Computed values

- trigonal Cu17AuIn9Ga9O36(10-10) surface (P3m1, no. 156): DFT-r2SCAN surface energy per unit area 0.67 J m⁻²